Calculated properties

Within PBEsol, TaNb2Mo3Al2 (C2) is found to have a bulk resistivity at room temperature of 100.7 uOhm cm.

Within r²SCAN, Ni6CoSb (P-6m2) is found to have a net magnetization of 0.57 μB per atom.

Within r²SCAN, SrCu2Sn2 (C2/m) (+1% uniaxial strain along [001]) is found to have a lowest zone-centre optic mode frequency (negative when imaginary) of 93.77 1/cm.

Within SG4, MgPt6Ag (Fm-3m) is found to have a heat of formation of -0.25 eV per atom.

Within LDA, SrMgCuGa (R3m) is found to have a heat of formation of -0.19 eV per atom.

Pd3Ga2B (Pmm2) was studied in HSE06, where its heat of formation equals -0.43 eV per atom.

PoCl (C2/m) was studied in LDA (remark: doubtful: it relaxed to a cell whose proportions differ from the given one's by over 8%), where its mean atomic volume equals 27.9 A^3/atom.

Na2AcYS4 (P2/m) (at 4.5 GPa) was studied in MS-PBEl, where its calculated smallest direct gap equals 2.757 eV.